Task: estimate the r2SCAN on HSE06 geometries result for a vacancy of O next to interstitial H in monoclinic ZrO2 (P21/c) (charge -2, spin 1/2, on the O site with 4 Zr at a mean 2.21 Å, about C1 symmetry, nucleus: Zr with 1 H at 1.98 Å and 6 O at 2.12 to 2.31 Å, 3.28 Å from the atom with the most spin) (remark: hardly checked against measurements for such a metal; much of the isotropic part may be the PAW potential's error; the isotropic part is numerically unsure by about 3 MHz; the orbital term is left out, and may be large; the isotropic part lacks core polarization; in a test radical the isotropic part was over 25% off the all-electron value).
Answer: ⁹¹Zr isotropic hyperfine coupling constant 6.76 MHz